When v_{Ga} in GaAs (charge -1, spin 1, about C3v symmetry, nucleus: As with 3 Ga at 2.44 to 2.46 Å, with the most spin, mean of 3 alike) is calculated with PBEsol on HSE06 geometries (remark: probably depends on the cell's size; the isotropic part lacks core polarization; in a test radical the isotropic part was over 25% off the all-electron value), the A_iso(⁷⁵As) is 141 MHz and the axial hyperfine interaction parameter b for ⁷⁵As (where A∥ = a + 2b) is 38.8 MHz.